Computed values

[PBEsol] Nb2B3 (C2/c), Ta substituting for Nb (12-fold site), 1 in 20: average DOS within approximately ±0.4 eV of the Fermi level = 0.280 states/eV per atom
[r2SCAN] ZnAuPd6 (P4/mmm), neutral palladium vacancy (VPd) (next to 2 Au, 8 Pd and 2 Zn), relative to the pure elements, supercell of 32 atoms: formation energy = 1.10 eV